{"formula": "BaB4O6F2", "sg": "P21/c", "xc": "r2SCAN", "electron mass (along b) [m_e]": 0.53, "electron mass (at 15° from [10−1]) [m_e]": 0.67, "electron mass (at 25° from [101]) [m_e]": 0.78}